Sr$_2$Cu$_4$AuSb$_3$ (space group P$\bar{4}$m2, #115)
functional: DFT-r2SCAN
ħω_p (intraband, unscreened): 3.84 eV
minimum unscreened ħω_p over polarizations: 2.14 eV
lowest plasmon frequency: 12.87 eV
absorptance averaged over the solar spectrum in the opaque limit: 50 %
T$_{lum}$ (film thickness 10 nm): 36 %
energy width ΔE of the hyperbolic window: 0.12 eV

GdMn$_2$Ge$_2$ (space group I4/mmm, #139)
functional: DFT-r2SCAN
ΔH$_f$: -0.6 eV atom⁻¹

HfPd$_3$Pt$_4$ (space group Immm, #71)
functional: DFT-r2SCAN
energy width ΔE of the hyperbolic window: 0.00 eV
average interband contribution to Im(ε) in the 800–2500 nm range: 54

Tl2CuNpCl8 (space group P2/m, monoclinic)
functional: r²SCAN+rVV10
energy above hull (E$_{hull}$): 92 meV atom⁻¹
atomisation energy per atom: 3.49 eV atom⁻¹
theoretical density: 4.75 g/cc
formation energy with SOC: -1.437 eV atom⁻¹